Computed values

crystal, space group, case, theory, remark, result
tetragonal sodium niobate, P4/mbm, -, MACE-MPA-0+D3(BJ) (machine-learned potential), -, C44 79.32 GPa
cubic diamond (carbon), -, "(111) slab, H-passivated thin film, t = 16.5 Å", PBE0@PBE, -, IP 4.3 eV
rock-salt strontium selenide, -, "(110) slab, 19.7 Å thick", PET-OMat-S (machine-learned potential), -, E_surf 0.7 J/m2
HfZr3O8, P-4m2, "neutral Hf-on-Zr antisite (site 1 of 2), 48-atom cell", PBE, -, mean outward displacement of first-shell atoms from the defect site -0.004 Å; largest displacement of a host atom 0.016 Å
trigonal Ga3PSb2, P3m1, -, PBE, -, density of electronic states g(E) within roughly 0.4 eV on either side of the Fermi level 0.056 states/eV per atom
CrAsS4, -, 2D slab, PBEsol, not the ground state, largest local magnetic moment (spin contribution) 2.631 Bohr magnetons
monoclinic ordered BiSbSe1.5Te1.5, Pm, "2D slab, 2L", r2SCAN+rVV10, doubtful, IP 5.2 eV
monoclinic ordered As2S1.5Se1.5, Cm, "2D slab, 2L", PBEsol+D3(BJ), doubtful, IP 5.1 eV
tetragonal HgTe (mercury telluride), I-4m2, "(100) slab, 11.8 Å thick", PBEsol, -, mean nearest-neighbor separation 2.995 Å; z_max − z_min of the slab's atomic positions 9.212 Å; minimum interatomic distance 2.946 Å
orthorhombic TiTaAl4, Amm2, "(010) slab, 7.8 Å thick", r2SCAN, -, E_surf 1.9 J/m2
hexagonal ordered Si0.5Ge0.5, P-6m2, "Ga on the Si site (Ga_Si) (next to 4 Si), 1 of 16 replaced", PBE, -, substitutional energy 0.3 eV
tetragonal PbBr2 (lead(II) bromide), P42/mnm, "(100) slab, 17.6 Å thick", PBEsol, -, electron affinity 4.1 eV
trigonal ordered WS1.5Se0.5, P3m1, "N on the S site (N_S) (site 3 of 3), 1 of 12 replaced", PET-MAD-S 1.6+D3(BJ) (machine-learned potential), -, substitutional energy 1.6 eV
PtTe2 (platinum ditelluride), -, 2D slab, PW91, -, IP 4.8 eV
hexagonal Zr5Ge3, P63/mcm, "Ga on the Ge site (Ga_Ge), doped with 8.33% gallium", PBE, -, density of electronic states g(E) within roughly 0.4 eV on either side of the Fermi level 0.554 states/eV per atom
rutile germania, P42/mnm, "(110) slab, 9.4 Å thick", PBEsol+D3(BJ), -, electron affinity 6.4 eV